Simulation summary

Formula  Symmetry  System  Theory  Result
2H-MoTe2  P63/mmc  interstitial Co  r2SCAN+rVV10  Bader charge of the Co atom (defect charge 0) -0.08 e; Bader charge of the Co atom (defect charge -1) -0.19 e
CoCl2(10-14)  -  top Co atom (originally bonded to 5 Cl) carrying 1 OH (the surface has 1 Cl fewer), 1.49 nm² cell  r2SCAN+rVV10  Bader charge of the Co atom 1.25 e; total Bader charge of the ligands -0.65 e; outward displacement of the Co atom -0.23 Å; length of the Co atom's shortest bond to the surface 2.32 Å; number of the Co atom's remaining bonds to the surface 4